Calculated properties

Si(100)(2×1)-H, one H atop each dimer atom, etch step Br2(g) → Br (on its neighbour Si) + Br (on the site's own Si), with the surface's Si-Si parted (the first reaction of Br2 near the Si-Si back bond of (*Si)2(*SiH)SiH), 1.18 nm² cell
functional: r2SCAN+rVV10
Br-Br distance at the transition state (a bond that the reaction breaks): 2.52 Å
lower bound on the transition state's imaginary frequency: 103 cm-1